Simulation summary

PBEsol gives tetragonal Nb4Ni3PtSi8 (I-42m) a density of states within about 0.4 eV of the Fermi level of 0.549 states/eV per atom.

mBEEF predicts that monoclinic Ti3NbMn4 (C2/m) has a density of states within about 0.4 eV of the Fermi level of 1.093 states/eV per atom.